Calculated properties

Zr adatom on the Si-terminated (010) surface of CrB-type ZrSi, unreconstructed surface, lowest-energy termination by DFT-r2SCAN (remark: not checked against measurements; uses lower magnetic states in which it wasn't relaxed) -> effective formation energy, measured from the perfectly stoichiometric bulk crystal at 300 °C 2.63 eV